We ran rev-vdW-DF2//r²SCAN+rVV10 on the reaction Si-H* + Ru(tmm)(CO)3 → Si-Ru(CO)3(tmm·H)* (Ru(tmm)(CO)3 = tricarbonyl(trimethylenemethane)ruthenium) on α-cristobalite SiO2(101) with 4.9 Si-H per nm² (1.63 nm² cell) (remark: r2SCAN+rVV10 missed its lab check on barriers) and found that its surface reaction barrier starting from the adsorbed state is 2.55 eV and its E_TS relative to the separated reactants is 2.20 eV.

When the reaction SiH3CH3(g) → SiH3* + CH3* (dissociative adsorption) at neighbouring atoms of two dimers in one row (bare Si and bare Si) on otherwise H-terminated Si(001)-(2×1) (2.36 nm² cell) is calculated with r²SCAN+rVV10 (remark: this method missed its lab check on barriers), the barrier height referenced to the adsorbed state is 1.00 eV, the E_TS relative to separated reactants is 0.70 eV, the barrier for the reverse reaction is 3.20 eV and the overall kinetic barrier (largest cumulative energy climb between any state and a later one) is 1.00 eV.